DFT results

Task: estimate the DD-PBE0 result for O-vacancy defect in an a-In-Zn-O film composition of In:Zn = 1:5 (atomic) (150-atom cell, configuration 6) (remark: a learned potential made the glass; not checked against measurements; corrected for the glass's own relaxation).
Answer: E$_C$ − ε(+2/0) with each charge state at its lowest-energy site 0.06 eV

Task: estimate the r2SCAN with HSE06 band edges + a polaron self-interaction correction result for In replacing Ge in tetragonal germanium oxide (remark: this method missed its lab check on levels).
Answer: zero-phonon energy for electron capture at a centre of charge 0 3.09 eV, Franck-Condon shift d$_{FC}$ for capture of an electron by a center of charge 0 1.05 eV, mean phonon energy ħω for electron capture at q = 0 64 meV, lower limit of the Huang-Rhys parameter for electron capture at q = 0 16.4, classical barrier for electron capture by multiphonon emission at a center of charge 0 0.99 eV and free-to-bound emission linewidth at 300 K (electron capture in charge state 0) 0.66 eV

Task: estimate the HSE06 (relaxed in HSE06) result for one added water molecule (whole or as two hydroxyls) in amorphous In-Zn oxide (In:Zn = 1:2) (at a site beside a void where it rests at charge 0 as two hydroxyls, with O bonded to Zn at 1.95 Å, In at 2.19 Å, Zn at 2.29 Å, and O bonded to Zn at 1.96 Å, Zn at 1.98 Å, Zn at 2.46 Å) (remark: a learned potential made the glass; not checked against measurements, and a related check on crystals missed; one site in one model).
Answer: E(2 OH) − E(intact molecule) -1.12 eV

Task: estimate the r2SCAN-D4/SMD//B3LYP-D4 result for the aqueous oxidation of the Si-Si bond of SiH2(OH)-SiH2CH3 (a cluster model of carbon-doped silicon) by peracetic acid (3 more waters included explicitly, 1 mol dm⁻³ etchant, oxidation proceeds stepwise) (remark: this method missed its lab check; in ωB97M-V/SMD it lies below a neighboring minimum, so is no barrier from that side).
Answer: Gibbs free energy of the first transition state (Si-O bond formation and 2 H transfers) relative to the separated reactants at 25 °C 57.4 kJ/mol and ΔG(TS2, 2 H transfers) vs. separated reactants at 25 °C 57.8 kJ/mol

Q: What does r²SCAN give for a free-standing (001) nanofilm (thickness 1.77 nm) of niobium arsenide (#109) (thickness: 12 atomic layers, faces: nonequivalent, top termination: Nb, top-face adsorbate: H (ordered, 8.3 atoms/nm²), T: 300 K, current: in-plane <100> axis of lower conductance, projection: atomic spheres) (remark: magnetic here, unlike the bulk, perhaps spuriously; functionals differ widely on its moments)?
A: The ballistic conductance fraction on the H adatoms is 0.1 %, the layer-resolved ballistic conductance fraction (layer 1 from the top, Nb plane) is 22.9 %, the layer-resolved ballistic conductance fraction (layer 2 from the top, As plane) is 1.7 %, the layer-resolved ballistic conductance fraction (layer 3 from the top, Nb plane) is 11.7 %, the layer-resolved ballistic conductance fraction (layer 4 from the top, As plane) is 1.3 % and the layer-resolved ballistic conductance fraction (layer 5 from the top, Nb plane) is 8.6 %.

Q: What does transition-state theory on rev-vdW-DF2//r2SCAN+rVV10 give for the reaction O-H* + HfCl4 → O-HfCl3* + HCl at a full inhibitor layer of bis(dimethylamino)dimethylsilane (bound by SiMe2(NMe2)2 + H* → SiC4H12N* + C2H7N; 2.0 per nm²) on (0001) surface of β-Si$_3$N$_4$ with 6.0 OH and 6.0 NH groups per square nanometre (1.50 nm² slab cell, gas phase at 10 Pa) (remark: not checked against measurements; the slab has a lower form; with estimated vibrations)?
A: The log10 of the net turnover frequency in s⁻¹ at 150 °C, neglecting competing reactions is -10.5, the log10 of the net turnover frequency in s⁻¹ at 250 °C, neglecting competing reactions is -8.7 and the log10 of the net turnover frequency in s⁻¹ at 350 °C, neglecting competing reactions is -7.5.

Q: What does r2SCAN+rVV10 give for tricarbonyl(cycloheptatriene)molybdenum adsorbed on a full inhibitor layer of trimethoxy(propyl)silane (bound by Si(nPr)(OMe)3 → SiC5H13O2* + CH2O* + ½ H2; 2.0 per nm²), less one molecule per cell, on bare tungsten(110) (1.48 nm² periodic slab model) (remark: the adsorbed molecule has taken so much charge that it has all but reacted; the reference layer relaxed to a lower form)?
A: The shortest C–W distance between the molecule and the surface (C in the molecule, W in the surface) is 2.10 angstrom, the h(Mo) of the precursor above the uppermost heavy atom of the unperturbed layer is -2.8 angstrom and the net charge of the adsorbed molecule by Bader charge analysis is -3.52 e.

Task: estimate the r2SCAN+rVV10 result for a Si dangling bond (backed by three O) near the interface of SiO2 on the polar faces of 4H-SiC (4.6 Å into the amorphous SiO2 from interface 1, the Si face, (0001), of 4H-SiC against SiO2, total charge 0, reaction: Si• + HF → Si-F + H) (remark: one path at one site in one model; the released atom ends up bonded, not free; an end point may not be fully relaxed; the reactants have a lower arrangement; not checked against measurements).
Answer: reaction energy -3.30 eV

Task: estimate the r2SCAN-D4/SMD//B3LYP-D4 result for the reaction of H$_3$PO$_4$ with B(OH)$_2$(NHSiH$_3$) in aqueous solution to form SiH$_3$(NH$_2$) and P(O)(OH)$_2$(OB(OH)$_2$) (1 M undissociated species in pure water, implicit solvent only) (remark: checked against only a few measurements).
Answer: free energy of reaction ΔG$_r$ (T = 25 °C) -9.9 kJ/mol

Q: What does transition-state theory on r2SCAN+rVV10 with rev-vdW-DF2's prefactor give for a lone chlorine adatom on otherwise adsorbate-free β-Mo$_2$N(001) (remark: this method missed its lab check on barriers; the slab's magnetism may be an artefact)?
A: The adatom hop rate per path along the second-easiest diffusion direction at 25 °C is 7.6e+07 s⁻¹, the adatom hop rate per path along the second-easiest diffusion direction at 100 °C is 5.7e+08 s⁻¹, the adatom hop rate per path along the second-easiest diffusion direction at 250 °C is 5.7e+09 s⁻¹ and the adatom hop rate per path along the second-easiest diffusion direction at 400 °C is 2.1e+10 s⁻¹.

Q: What does one-shot HSE06 on r2SCAN+rVV10 orbitals and geometries give for an unsupported 4-cation-layer slab model of the rutile (P42/mnm) SnO$_2$ (110) surface (+2% equibiaxial strain, adsorbate-free) (remark: this method missed its lab check; the k-mesh can miss a band edge)?
A: The depth of the bulk valence band maximum below the average of the two surface vacuum levels is 8.93 eV.

Task: estimate the transition-state theory with Eckart tunneling on PBE0-D3(BJ)//ωB97X-D3(BJ) result for the gas-phase ligand exchange Ir(CH2CHCHCH2)Cp + AlH3 → IrH(CH2CHCHCH2) + AlH2Cp (remark: not checked against measurements; in ωB97M-V at 300 °C it's limited by the products' separation, so only an upper bound; one step's saddle wasn't found in DFT).
Answer: common logarithm of the high-pressure limiting rate coefficient in cm³ molecule⁻¹ s⁻¹ at 100 °C -28.7, common logarithm of the high-pressure limiting rate coefficient in cm³ molecule⁻¹ s⁻¹ at 200 °C -24.0, common logarithm of the high-pressure limiting rate coefficient in cm³ molecule⁻¹ s⁻¹ at 300 °C -21.0 and common logarithm of the high-pressure limiting rate coefficient in cm³ molecule⁻¹ s⁻¹ at 400 °C -18.8